First-principles data

Within r2SCAN+rVV10, LaLuO3 perovskite ((111)-oriented film under -2% biaxial strain, space group P21/c) (remark: not checked against measurements) is found to have a mean bond length of La of 2.477 Å, a shortest bond of La of 2.349 Å, an effective coordination number of La of 5.9, a largest displacement of La from its ideal site of 0.31 Å, a mean bond length of Lu of 2.175 Å and a shortest bond of Lu of 2.167 Å.